Simulation summary

Compound; Theory; Remark; Rate constant k(25 °C) per path for hops along the step's lower edge [s⁻¹]; Rate constant k(100 °C) per path for hops along the step's lower edge [s⁻¹]; Rate constant k(250 °C) per path for hops along the step's lower edge [s⁻¹]; Rate constant k(400 °C) per path for hops along the step's lower edge [s⁻¹]
single Co atom adsorbed at a close-packed step of Ta(110); transition-state theory on RPBE with PBEsol's prefactor; "the same calculation in r2SCAN+rVV10 missed its lab check on barriers; functionals disagree on its spin"; 23000; 980000; 6.9e+07; 7.3e+08
a single Mn adatom at an A step (with a square microfacet) of Re(0001); transition-state theory on PBEsol with r2SCAN+rVV10's prefactor; "the same calculation in r2SCAN+rVV10 missed its lab check on barriers; functionals disagree on its spin"; 360; 37000; 7.1e+06; 1.3e+08
a single Mg adatom at a close-packed step of Rh(100); transition-state theory on r2SCAN+rVV10 with PBEsol's prefactor; "this method missed its lab check on barriers; the program warned about an electronic state; the slab's magnetism may be an artefact"; 2.7e+06; 4.8e+07; 1.3e+09; 8e+09
single Ag atom adsorbed at a close-packed step of Nb(110); transition-state theory on RPBE with PBEsol's prefactor; "the same calculation in r2SCAN+rVV10 missed its lab check on barriers; the slab's magnetism may be an artefact"; 4.2e+08; 2.2e+09; 1.5e+10; 4.2e+10
single Bi atom adsorbed at a close-packed step of V(110); transition-state theory on RPBE with PBEsol's prefactor; "the same calculation in r2SCAN+rVV10 missed its lab check on barriers; the adatom is metastable, as it's lower once it enters or rearranges the surface"; 1.5e+07; 1.5e+08; 2.1e+09; 8.9e+09